Calculated properties

cubic BaF2 (space group Fm-3m) by r2SCAN+U ΔSCF estimate → estimated energy gap from the Eu²⁺ 5d level to the bottom of the conduction band 0.33 eV
Sr2Lu6O11 (space group P1) by r2SCAN+U, at the ground state's structure → estimated energy gap from the Eu²⁺ 5d level to the bottom of the conduction band 0.64 eV
Ba3Sr2F10 (space group R-3m), site: Ba by r2SCAN+U ΔSCF estimate → estimated energy gap from the Eu²⁺ 5d level to the bottom of the conduction band 0.38 eV